Computed values

With r²SCAN+rVV10, we obtain for the reaction N-H* + B(OEt)3 → N-B(OEt)2* + EtOH (first ligand exchange) on β-Si3N4(0001) surface with 6.0 NH2/nm² and 6.0 NH/nm² (computational cell spanning 1.50 nm^2) a zero-point correction to the activation barrier (from the adsorbed state) of -0.11 eV, a zero-point correction to the transition-state energy (relative to the separated reactants) of -0.12 eV, a zero-point correction to the adsorption energy before reaction of -0.01 eV and a zero-point correction to the reaction energy (from the separated reactants to the separated products) of -0.02 eV.
Calculations on the reaction Ga-O-H* + Sn(NMe2)4 → Ga-O-Sn(NMe2)3* + HNMe2 (next cycle's ligand exchange; following O-H* + GaMe3 → O-GaMe2* + CH4 and then O-GaMe2* + H2O → O-GaMe(OH)* + CH4 and then O-GaMe(OH)* + H2O → O-Ga(OH)2* + CH4; the grafted Ga is bonded to one O and one OH of the surface) on (101) face of α-cristobalite (SiO2) bearing 4.9 single silanols (≡Si–OH) per square nanometre (computational cell spanning 1.63 nm^2) with r²SCAN+rVV10 (remark: the starting surface has a lower form) yield a zero-point correction to the activation barrier (from the adsorbed state) of -0.12 eV, a zero-point correction to the transition-state energy (relative to the separated reactants) of -0.05 eV and a zero-point correction to the reaction energy (from the separated reactants to the separated products) of 0.02 eV.
Calculations on the etch step (*Si)2(*SiH)SiH + HCl(g) → (*Si)2SiHCl + *SiH2 (HCl breaking the Si-Si dimer bond; doped with P; P in place of a subsurface Si, two bonds from the site) on (100) silicon with a 2×1 dimer reconstruction and every dimer atom singly H-terminated (lateral cell size: 1.18 nm²) with r²SCAN+rVV10 (remark: a state is metallic, and so sensitive to the k-mesh) yield a zero-point correction to the activation barrier (from the adsorbed state) of -0.14 eV.
With r²SCAN+rVV10, we obtain for the reaction O-Ti(OiPr)3* + H2O → O-Ti(OH)(OiPr)2* + iPrOH (co-reactant's ligand exchange; following O-H* + Ti(OiPr)4 → O-Ti(OiPr)3* + iPrOH; the grafted Ti is bonded to two O and one OH of the surface) on hydroxylated monoclinic ZrO2(001), with 7.5 bridging OH per nm² (computational cell spanning 1.07 nm^2) a zero-point correction to the activation barrier (from the adsorbed state) of 0.00 eV, a zero-point correction to the transition-state energy (relative to the separated reactants) of 0.11 eV, a zero-point correction to the adsorption energy before reaction of 0.11 eV and a zero-point correction to the reaction energy (from the separated reactants to the separated products) of 0.11 eV.
Calculations on the etch step *Ga + *PH2 + HCl(g) → *Ga-Cl + PH3(g) (HCl turning PH2 into PH3; once the site has reacted with 2 HCl) on (110)-oriented GaP with a clean surface (in-plane supercell area: 1.25 nm2) with r²SCAN+rVV10 (remark: the saddle may be that of another motion) yield a zero-point correction to the activation barrier (from the adsorbed state) of -0.08 eV and a zero-point correction to the transition-state energy (relative to the separated reactants) of 0.03 eV.
Calculations on the etch step *Al + *OH + HCl(g) + H2O(g) → *Al-Cl + H2O(g) + H2O(g) (HCl turning OH into H2O, with H2O as the proton's relay) on α-Al2O3(0001) covered by 5.1 terminal OH and 5.1 bridging OH groups per nm² (lateral cell size: 1.37 nm²) with r²SCAN+rVV10 (remark: the saddle covers only a later part of the step) yield a zero-point correction to the activation barrier (from the start of the path) of -0.03 eV and a zero-point correction to the transition-state energy (relative to the separated reactants) of 0.21 eV.
With r²SCAN+rVV10, we obtain for the reaction Ge-H* + Hf(NEtMe)4 → Ge-NEtMe* + HfH(NEtMe)3 (ligand's swap with surface hydrogen) on H-saturated Ge(100)-(2×1) dimer surface, one H per dimer atom (1.28 nm² simulation cell) (remark: crowded by its periodic images) a zero-point correction to the activation barrier (from the adsorbed state) of -0.03 eV and a zero-point correction to the transition-state energy (relative to the separated reactants) of -0.02 eV.
With r²SCAN+rVV10, we obtain for the reaction Sb (adatom) + P (top layer) → Sb (top layer) + P (adatom) (an adatom's exchange into the top layer) on bare InP(110) (1.47 nm² simulation cell) a zero-point correction to the activation barrier of -0.02 eV.
With r²SCAN+rVV10, we obtain for the reaction O-ZrCl3* + H2O → O-ZrCl2(OH)* + HCl (co-reactant's ligand exchange; following O-H* + ZrCl4 → O-ZrCl3* + HCl; the grafted Zr is bonded to one O and one OH of the surface) on amorphous HfO2 with a surface OH density of 6.7 nm⁻² (computational cell spanning 1.19 nm^2) (remark: one patch of a glass that a learned potential made; the saddle may be that of another motion) a zero-point correction to the activation barrier (from the adsorbed state) of -0.20 eV and a zero-point correction to the transition-state energy (relative to the separated reactants) of -0.08 eV.
Calculations on the reaction O-InMe2* + N2O → O-InMe(OMe)* + N2 (oxidant's insertion; following O-H* + InMe3 → O-InMe2* + CH4; the grafted In is bonded to one O and one OH of the surface) on hydroxylated C-type (bixbyite) In2O3(111) with 3.4 bridging OH per nm² (computational cell spanning 1.78 nm^2) with r²SCAN+rVV10 yield a zero-point correction to the activation barrier (from the adsorbed state) of -0.11 eV, a zero-point correction to the transition-state energy (relative to the separated reactants) of -0.08 eV, a zero-point correction to the adsorption energy before reaction of 0.03 eV and a zero-point correction to the reaction energy (from the separated reactants to the separated products) of 0.00 eV.
Calculations on the ligand transfer F* + SnCl4 → Cl* + SnFCl3, which hands Cl to a top La atom (originally bonded to 9 F) on (0001) facet of LaF3 (in-plane supercell area: 1.33 nm2) with r²SCAN+rVV10 yield a zero-point correction to the activation barrier (from the adsorbed state) of 0.00 eV, a zero-point correction to the transition-state energy (relative to the separated reactants) of 0.03 eV, a zero-point correction to the adsorption energy before reaction of 0.03 eV and a zero-point correction to the reaction energy (from the separated reactants to the separated products) of 0.00 eV.
With r²SCAN+rVV10, we obtain for the etch step *Re + *O → ReO(g) (the Re is an adatom, and takes O from the terrace) on Re(0001) with 1.0×10¹⁴ O/cm² on its terrace (in-plane supercell area: 1.05 nm2) a zero-point correction to the activation barrier of -0.04 eV.
Calculations on the reaction N-H* + ZrCl4 → N-ZrCl3* + HCl (first ligand exchange) on TiN(111), with a full layer of NH in the places of the next N (0.93 nm² cell) with r²SCAN+rVV10 yield a zero-point correction to the activation barrier (from the adsorbed state) of -0.14 eV, a zero-point correction to the transition-state energy (relative to the separated reactants) of -0.11 eV, a zero-point correction to the adsorption energy before reaction of 0.03 eV and a zero-point correction to the reaction energy (from the separated reactants to the separated products) of -0.11 eV.
With r²SCAN+rVV10, we obtain for the etch step CH3Cl(g) → CH3 (on 1 O) + Cl (on 3 Y) (CH3Cl breaking its C-Cl bond) on bare C-type (bixbyite) Y2O3(111) (lateral cell size: 1.94 nm²) a zero-point correction to the activation barrier (from the adsorbed state) of -0.08 eV, a zero-point correction to the transition-state energy (relative to the separated reactants) of -0.05 eV, a zero-point correction to the adsorption energy before reaction of 0.03 eV and a zero-point correction to the reaction energy (from the separated reactants to the product) of 0.04 eV.
With r²SCAN+rVV10, we obtain for the reaction H2 → H* + H* (dissociative adsorption) on bare RuO2(110) (1.18 nm² cell) (remark: r2SCAN+rVV10's magnetism here may be an artefact) a zero-point correction to the activation barrier (from the adsorbed state) of -0.04 eV, a zero-point correction to the transition-state energy (relative to the separated reactants) of 0.12 eV, a zero-point correction to the adsorption energy before reaction of 0.16 eV and a zero-point correction to the reaction energy (from the separated reactants to the product) of 0.23 eV.
With r²SCAN+rVV10, we obtain for the reaction WCl4* → WCl3* + Cl* (further dissociation; following WCl5 → WCl4* + Cl*; the grafted W is bonded to four Ta of the surface) on clean Ta(110) (1.23 nm² simulation cell) (remark: the starting surface has a lower form) a zero-point correction to the activation barrier of -0.01 eV.